Task: estimate the rev-vdW-DF2 result for the band of the Si-O stretch of OH bonded to Si (the higher in wavenumber of 2 such; one mode per cell) at the reacting site after the step O-Ru(EtCp)* + N2H4 → O-Ru(NHNH2)* + EtCpH (earlier: Ru(EtCp)(dmpd) binds at O-H and loses dmpd as Hdmpd; dmpd = 2,4-dimethylpentadienyl) on hydroxylated (101) face of α-cristobalite SiO2 with 4.9 OH nm⁻² present as single silanols (slab model with a cell area of 1.6 nm²) (remark: such values missed their lab check in r2SCAN+rVV10; the product may have lower forms).
Answer: harmonic frequency 958 cm-1

Task: estimate the HSE06 ΔSCF on r²SCAN+rVV10 geometries result for a Ta atom (in C8H24N4Ta; bonded to 4 N, and to 3 O of the surface) of the adsorbed product of the step O-H* + Ta(NMe2)5 → O-Ta(NMe2)4* + HNMe2 on hydroxylated monoclinic HfO2(001), with 7.6 bridging OH per nm² (coverage 0.95 per nm²) (remark: its lab check passed, but had no case like this; its calibration, in a metal, may not carry over; the product may have lower forms; less sure for a transition metal in a compound).
Answer: Ta 4f7/2 core-level binding energy (CLBE, from the surface's pre-adsorption vacuum level, aligned to one measured peak) 30.48 eV